Calculated properties

Within PBE0@PBE, CsSrCl3 (cesium strontium chloride) [Cm] (+1.5% uniaxial strain along [100]) is found to have a calculated VBM–CBM gap of 7.2 eV.

Within PBE, ordered W0.75Mo0.25O3 [P4] (-1% uniaxial strain along [001]) is found to have a lattice parameter a of 5.318 Å, a unit cell dimension c of 7.969 Å, a theoretical density of 6.186 g cm⁻³, an average nearest-neighbour interatomic distance of 1.833 Å, a minimum first-shell coordination distance d_min of Mo of 1.734 Å and a largest Mo–ligand distance in the first coordination shell of 1.907 Å.

ZnTe [P6422] (+2.25% biaxial strain in the (0001) plane) was studied in PBEsol, where its lattice parameter a equals 4.362 Å, its unit cell dimension c equals 9.390 Å, its theoretical density equals 6.213 g cm⁻³, its average nearest-neighbour interatomic distance equals 2.684 Å, its minimum first-shell coordination distance d_min of Te equals 2.684 Å and its largest Te–ligand distance in the first coordination shell equals 2.684 Å. In experiments on unstrained ZnTe (cubic, F-43m), the density is 5.67 g/cm³ (single crystal).

Within r2SCAN, CrCa2As2O9 [P2_1/m] is found to have a largest on-site spin moment of 2.170 μB.